1. P-doped amorphous SiO2 (PSG) with eight Si atoms for every P atom (simulation cell Si32P4O74), one NH3 molecule, diffusion bottleneck of a single cell, in an Si7O7 ring, centered 2.44 Å from the closest atom of the guest-free glass, closest contact d(H–O) = 2.03 Å: transition-state theory on r2SCAN+rVV10 (remark: not checked against measurements; the glass is a bond-switching model; uncertain by an order of magnitude or more; a real film may be far more permeable) log10 permeability coefficient (mol m⁻¹ s⁻¹ Pa⁻¹) for that cell at 200 °C, dilute gas -17.8, log10 permeability coefficient (mol m⁻¹ s⁻¹ Pa⁻¹) for that cell at 400 °C, dilute gas -17.1, log10 permeability coefficient (mol m⁻¹ s⁻¹ Pa⁻¹) for that cell at 900 °C, dilute gas -16.1
2. amorphous SiO2 of low density, one Ne atom: transition-state theory on PBE0-D3(BJ) on r2SCAN+rVV10 geometries (remark: not checked against measurements; the glass is a bond-switching model; may be far too high, as there is hardly a barrier; uncertain by an order of magnitude or more; a real film may be far more permeable; in some cells the barrier is only a lower bound for its path, or a lower path may be missing, or the top is approximate, as no saddle converged) log₁₀[P/(mol m⁻¹ s⁻¹ Pa⁻¹)] for the dilute gas at 25 °C, 5-cell median -12.0, log₁₀[P/(mol m⁻¹ s⁻¹ Pa⁻¹)] for the dilute gas at 200 °C, 5-cell median -12.2, log₁₀[P/(mol m⁻¹ s⁻¹ Pa⁻¹)] for the dilute gas at 400 °C, 5-cell median -12.2, log₁₀[P/(mol m⁻¹ s⁻¹ Pa⁻¹)] for the dilute gas at 900 °C, 5-cell median -12.3
3. porous organosilicate glass (SiCOH) with two methyl groups to three Si (modelled as Si27C18O45H54), one CH4 molecule: transition-state theory on PBE0-D3(BJ) on r2SCAN+rVV10 geometries (remark: not checked against measurements; the glass is a bond-switching model; uncertain by an order of magnitude or more; a real film may be far more permeable; in some cells a lower path may be missing, or the top is approximate, as no saddle converged, or one of the path's saddles is unconfirmed, so the barrier may be too low, or the gas only turns or shifts at the saddle, or what the saddle joins is unconfirmed) log₁₀[P/(mol m⁻¹ s⁻¹ Pa⁻¹)] for the dilute gas at 25 °C, 5-cell median -11.6, log₁₀[P/(mol m⁻¹ s⁻¹ Pa⁻¹)] for the dilute gas at 200 °C, 5-cell median -12.0, log₁₀[P/(mol m⁻¹ s⁻¹ Pa⁻¹)] for the dilute gas at 400 °C, 5-cell median -12.2
4. amorphous phase of ZrO2, one He atom: transition-state theory on r2SCAN+rVV10 (remark: not checked against measurements; a learned potential made the glass; uncertain by an order of magnitude or more; a real film may be far more permeable) log₁₀[P/(mol m⁻¹ s⁻¹ Pa⁻¹)] for the dilute gas at 25 °C, 5-cell median -46.7, log₁₀[P/(mol m⁻¹ s⁻¹ Pa⁻¹)] for the dilute gas at 200 °C, 5-cell median -34.4, log₁₀[P/(mol m⁻¹ s⁻¹ Pa⁻¹)] for the dilute gas at 400 °C, 5-cell median -28.1